We ran PBEsol+SOC on NpTe(1 1 0) surface (space group Fm-3m) (6.5 Å film) and found that its work function Φ is 3.05 eV.
When CrMn2Si(1 1 0) surface (space group Fm-3m) (3.9 Å film) is calculated with DFT (PBEsol) (remark: doubtful), the work function Φ is 4.80 eV.
We ran DFT (PBEsol) on Hf2Ni2Sn(1 0 0) surface (space group P42/mnm) (3.5 Å film) and found that its work function Φ is 3.91 eV.
We ran DFT (PBEsol) on a (100) film of Ta7Mo (about 9 Å thick ({110} on the underlying cubic axes), with Cr for the outermost Mo) and found that its work function Φ is 4.74 eV.
We ran hybrid DFT (HSE06) on WNiSi(0 0 1) surface (space group Pnma) (6.9 Å film) and found that its work function Φ is 4.43 eV.
When MgY3Ir2RhZn2(0 1 0) surface (space group Amm2) (18.5 Å film) is calculated with optB88-vdW, the work function Φ is 3.26 eV.
We ran r2SCAN+SOC on the (010) surface of Nb2WMo3 (space group Cmmm) (6.7 Å film) and found that its work function Φ is 4.70 eV.
We ran HSE06+D3(BJ) on a sheet of NbNiTe5 (space group Cmcm) (2 layers) and found that its work function Φ is 4.89 eV.
We ran DFT (r2SCAN) on the (100) surface of Hf4VN4 (space group I4/m) (13.8 Å film) and found that its work function Φ is 2.54 eV.
When the (100) surface of Ni2ZrGe2 (space group I4/mmm) (5.7 Å film) is calculated with BEEF-vdW, the work function Φ is 4.58 eV.
When Nb2Rh3Zn(1 1 0) surface (space group P4/mmm) (8.1 Å film) is calculated with DFT (PBEsol), the work function Φ is 4.60 eV.
We ran DFT (PBEsol) on PtAuAg2(0 1 0) surface (space group C2/m) (7.1 Å film) and found that its work function Φ is 4.72 eV.